| formula | symmetry | case | theory | energy in LDA above the mixture of its competing phases [meV per atom] |
|---|---|---|---|---|
| CaPdSi | No. 14 | compare: mixture | LDA against the same mixture relaxed again | 0.0 |
| scheelite hafnium germanate | - | compare: mixture | LDA against the same mixture relaxed again | -14 |
| Zr2V2C3 | C2/m | compare: mixture | LDA against the same mixture relaxed again | -7 |
| Mg4NiCu | No. 180 | compare: mixture | LDA against the same mixture relaxed again | -4 |
| Cu3Nb2O8 | No. 2 | compare: mixture | LDA against the same mixture relaxed again | 76 |
| In2GeTe | No. 122 | compare: mixture | LDA against the same mixture relaxed again | 40 |
| Zr4CuP | No. 124 | compare: mixture | LDA against the same mixture relaxed again | 63 |
| orthorhombic MnAl6 | - | compare: mixture | LDA against the same mixture relaxed again | -32 |
| Sc3Zr5N8 | No. 166 | compare: mixture | LDA against the same mixture relaxed again | 3 |
| HfNb5C4 | No. 12 | compare: mixture | LDA against the same mixture relaxed again | 59 |
| Zr2Ni2Si3 | No. 63 | compare: mixture | LDA against the same mixture relaxed again | 45 |
| Ti2ZnN | No. 63 | compare: mixture | LDA against the same mixture relaxed again | -14 |